Computed values

| formula | space group | case | theory | result |
|---|---|---|---|---|
| AuNaF6 | R-3m, no. 166 | P = 1.5 GPa | DFT (LDA) | calculated minimum direct band gap 1.741 eV |
| YBaBS4 | C2/m, no. 12 | - | DFT-r2SCAN | calculated minimum direct band gap 2.018 eV |
| Al4SbP3 | P2_1, no. 4 | - | PET-OMAD-S+D3(BJ) (machine-learned potential) | formation enthalpy -0.3 eV per atom |
| Mg2SSe | P-4m2, no. 115 | ε_[001] = -2.4%, uniaxial | vdW-DF2 | total energy per atom referenced to zero strain 1.294 meV per atom; uniaxial stress (+ tensile, − compressive) -0.706 GPa |